Simulation summary

Compound  Symmetry  measured  Theory  Result
TiMoH3  P4/nmm  -  DFT-r2SCAN  density 6.11 g/cm3; energy relative to competing phases 16 meV per atom; atomisation energy per atom 3.78 eV/atom; Fermi-level density of states 0.37 per eV per atom
PbBi6O4(PO4)4  P-1  -  r2SCAN+rVV10  density 7.55 g/cm3; energy relative to competing phases -24 meV per atom; atomisation energy per atom 4.89 eV/atom
CuScSnS3  Cmc21  -  DFT-r2SCAN  density 4.39 g/cm3; energy relative to competing phases 31 meV per atom; atomisation energy per atom 4.47 eV/atom
TaNi2  I4/mmm  -  DFT-r2SCAN  density 12.80 g/cm3; energy relative to competing phases 4 meV per atom; atomisation energy per atom 6.07 eV/atom; Fermi-level density of states 0.39 per eV per atom
RbZn4AsP2  R-3m  -  DFT-r2SCAN  density 4.72 g/cm3; energy relative to competing phases 9 meV per atom; atomisation energy per atom 2.43 eV/atom
Sr2Rh2Ir3B4  C2/m  -  DFT-r2SCAN  density 10.49 g/cm3; energy relative to competing phases 26 meV per atom; atomisation energy per atom 6.14 eV/atom; Fermi-level density of states 0.35 per eV per atom
Ca3NbON3  R3m  -  r2SCAN+rVV10  density 4.05 g/cm3; energy relative to competing phases 90 meV per atom; atomisation energy per atom 5.66 eV/atom
V2RuIr  I4/mmm  -  DFT-PBE  density 11.89 g/cm3; energy relative to competing phases 58 meV per atom; atomisation energy per atom 6.54 eV/atom; Fermi-level density of states 1.38 per eV per atom
NaPrCl4  P3  -  r2SCAN+rVV10  density 3.64 g/cm3; energy relative to competing phases 6 meV per atom
Lu4MgNi  F-43m  -  DFT-r2SCAN  density 8.90 g/cm3; energy relative to competing phases -6 meV per atom; atomisation energy per atom 4.14 eV/atom; Fermi-level density of states 1.15 per eV per atom
strontium nickel tungstate  I4/m  Sr2NiWO6 (tetragonal double perovskite, I4/m): density 6.97 g/cm³ (powder, nanostructure, 292 K, X-ray density, nanocrystalline, 49 nm crystallites, XRD Rietveld refinement)  DFT-r2SCAN  density 6.99 g/cm3
niobium diantimonide  C2/m  density 8.22 g/cm³ (monoclinic)  DFT-r2SCAN  density 8.13 g/cm3; energy relative to competing phases -99 meV per atom; atomisation energy per atom 4.16 eV/atom; Fermi-level density of states 0.12 per eV per atom
CeRuAsN  P4/nmm  -  DFT-r2SCAN  density 7.99 g/cm3; energy relative to competing phases -106 meV per atom; atomisation energy per atom 5.65 eV/atom; Fermi-level density of states 0.32 per eV per atom
Ti3C2O2  R-3m  -  r2SCAN+rVV10  density 4.41 g/cm3; energy relative to competing phases 136 meV per atom; atomisation energy per atom 7.03 eV/atom; Fermi-level density of states 0.11 per eV per atom
Ti3Ga4  P4/mbm  -  DFT-r2SCAN  density 6.00 g/cm3; atomisation energy per atom 3.96 eV/atom; Fermi-level density of states 0.486 per eV per atom
Cs3NaO  P63/mmc  -  r2SCAN+rVV10  density 2.71 g/cm3; energy relative to competing phases 50 meV per atom; atomisation energy per atom 2.00 eV/atom
titanium(III) oxyfluoride  P4/mmm  TiOF (rutile, P42/mnm): density 4.22 g/cm³ (X-ray density, X-ray cell)  DFT-r2SCAN  density 4.27 g/cm3; energy relative to competing phases -6 meV per atom; Fermi-level density of states 0.41 per eV per atom
K3WO3F3  R3  -  r2SCAN+rVV10  density 4.05 g/cm3; energy relative to competing phases -43 meV per atom; atomisation energy per atom 5.02 eV/atom
CsIn2SnGe3Te2  Amm2  -  DFT-PBEsol  density 5.44 g/cm3; Fermi-level density of states 0.23 per eV per atom
NaCa4Ta3S12  P21/c  -  DFT-r2SCAN  density 3.35 g/cm3; energy relative to competing phases 29 meV per atom; atomisation energy per atom 5.07 eV/atom
AuSe2Cl  Cmcm  -  r2SCAN+rVV10  density 7.14 g/cm3; energy relative to competing phases 5 meV per atom; atomisation energy per atom 2.88 eV/atom; Fermi-level density of states 0.06 per eV per atom
zirconium germanate  P2/c  -  DFT-r2SCAN  density 6.08 g/cm3; atomisation energy per atom 6.23 eV/atom
NaSr2As  R-3m  -  DFT-HSE06  density 2.67 g/cm3
antimony trisulfide  P21/m  Sb2S3 (Pnma): cohesive energy 3.12 eV per atom (heats of formation); Sb2S3 (orthorhombic, Pnma): density 4.64 g/cm³  DFT-r2SCAN  density 4.29 g/cm3; energy relative to competing phases 19 meV per atom; atomisation energy per atom 3.08 eV/atom
Ruddlesden-Popper cesium tetrachlorocadmate  -  -  r2SCAN+rVV10  density 3.74 g/cm3; energy relative to competing phases -7 meV per atom; atomisation energy per atom 3.17 eV/atom
Na2ZnI4  P21  -  DFT-PBE  density 3.53 g/cm3; energy relative to competing phases 31 meV per atom; atomisation energy per atom 2.18 eV/atom
BaZn2  P6/mmm  -  r2SCAN+rVV10  density 5.38 g/cm3; atomisation energy per atom 2.05 eV/atom; Fermi-level density of states 0.674 per eV per atom
Tl5O2  P-3m1  -  vdW-DF3-opt2  density 10.48 g/cm3; energy relative to competing phases 25 meV per atom; Fermi-level density of states 0.23 per eV per atom
Ta2HSe4  R3m  -  DFT-PBE  density 7.38 g/cm3; energy relative to competing phases -81 meV per atom; atomisation energy per atom 4.93 eV/atom; Fermi-level density of states 0.39 per eV per atom
PtGaGe  F-43m  -  DFT-PBEsol  density 10.62 g/cm3; Fermi-level density of states 0.33 per eV per atom
La4Pt3  I-43d  -  DFT-PBEsol  density 10.36 g/cm3; Fermi-level density of states 1.10 per eV per atom
Ba2Sn2Te3  P-3m1  -  vdW-DF3-opt2  density 4.97 g/cm3; Fermi-level density of states 0.076 per eV per atom